{"compound": "ZrTiSe4", "space_group": "P2/m", "system": "+3% equibiaxial strain in (100)", "method": "r²SCAN+D3(BJ)", "minimum optical phonon frequency ω_min at the Γ point (imaginary modes negative) [cm-1]": -40.93}
{"compound": "Pd3Au", "space_group": "I4/mmm", "system": "at 4 GPa", "method": "HSE06", "minimum optical phonon frequency ω_min at the Γ point (imaginary modes negative) [cm-1]": 123.8}
{"compound": "cobalt metaphosphate", "space_group": "P-31m", "system": "lattice parameters set to CoAs2O6 values", "method": "HSE06", "minimum optical phonon frequency ω_min at the Γ point (imaginary modes negative) [cm-1]": 116.0}
{"compound": "InAlSe3", "space_group": "Cc", "method": "PET-MAD-S 1.6 (machine-learned potential)", "minimum optical phonon frequency ω_min at the Γ point (imaginary modes negative) [cm-1]": 49.13}
{"compound": "Na3Ag2AuF6", "space_group": "C2/m", "system": "+0.8% equibiaxial strain in (001)", "method": "r2SCAN", "minimum optical phonon frequency ω_min at the Γ point (imaginary modes negative) [cm-1]": 38.45, "average ε∞": 3.175, "long-wavelength index of refraction (isotropic average)": 1.782}
{"compound": "Be2Mg2STe3", "space_group": "P-4m2", "method": "MACE-MPA-0 (machine-learned potential)", "minimum optical phonon frequency ω_min at the Γ point (imaginary modes negative) [cm-1]": 27.51}
{"compound": "hexagonal cadmium selenide", "measured": "thermal conductivity 6.2 W/(m K) (wurtzite, single crystal), thermal conductivity 6.2 W/(m K) (hexagonal, point group 6mm, single crystal, in the basal plane, 293 K), thermal conductivity 6.9 W/(m K) (hexagonal, single crystal, along c)", "method": "PBEsol", "minimum optical phonon frequency ω_min at the Γ point (imaginary modes negative) [cm-1]": 29.81, "mean phonon thermal conductivity κph at a temperature of 300 K [W/(m·K)]": 7.599, "κL perpendicular to c at 300 K [W/(m·K)]": 7.316, "κL,c(300 K) [W/(m·K)]": 8.167, "mean phonon thermal conductivity κph at 300 K, excluding phonon-isotope scattering [W/(m·K)]": 7.815}
{"compound": "Sr3SSe2", "space_group": "Immm", "method": "PBEsol", "minimum optical phonon frequency ω_min at the Γ point (imaginary modes negative) [cm-1]": 90.99, "average ε∞": 5.236, "long-wavelength index of refraction (isotropic average)": 2.288}